{"formula": "transition state of the gas-phase ligand exchange Ir(acac)(cod) + AlI3 → Ir(cod)I + Al(acac)I2", "case": "singlet path, step 2 of 2; acac: acetylacetonate, cod: 1,5-cyclooctadiene", "xc": "ωB97X-D3(BJ)", "iridium–oxygen distance for the bond that the reaction cleaves [angstrom]": 2.18, "Mayer bond order of the Ir–O bond broken in the reaction": 0.25, "aluminum–iodine distance for the bond that the reaction cleaves [angstrom]": 2.58, "Mayer bond order of the Al–I bond broken in the reaction": 0.84, "r_Ir–I (bond formed during the reaction) [angstrom]": 2.72, "Mayer bond order (MBO) of the Ir–I bond created during the reaction": 0.46}